Computed values

HSE06 gives Sn2AgNaCl6 [R3, #146] a calculated direct band gap of 4.32 eV, a calculated band gap with SOC of 4.08 eV and a calculated E_g^dir (with SOC) of 4.13 eV.
HSE06 predicts that Tb6NiBr10 [P-1] (remark: 4f levels left out) has a calculated direct band gap of 0.88 eV.
HSE06 predicts that PbBa2 [Pnma, #62] has a calculated direct band gap of 0.36 eV, a calculated band gap with SOC of 0.26 eV and a calculated E_g^dir (with SOC) of 0.26 eV.
r²SCAN+rVV10 gives UIn2Cl4F2 [C2/m, #12] a calculated direct band gap of 1.37 eV and a calculated band gap with SOC of 1.08 eV.
HSE06 predicts that BN2S2OF7 [P21/m, #11] has a calculated direct band gap of 7.54 eV and a calculated band gap with SOC of 7.52 eV.
HSE06 gives C9H3FMn2O6 [C2/c, #15] a calculated direct band gap of 3.80 eV.
r²SCAN+rVV10 gives Ag3SbBr2Cl6 [C2/m] a calculated direct band gap of 0.47 eV and a calculated band gap with SOC of 0.42 eV.
HSE06 gives MnRhO4 [P21/c] a calculated direct band gap of 0.98 eV.